the gas-phase reaction PH2(SiMe3) → PH + SiHMe3 by r2SCAN-D4//PBE0-D3(BJ) (remark: not checked against measurements) => enthalpy change of the reaction at 298 K 240.9 kJ/mol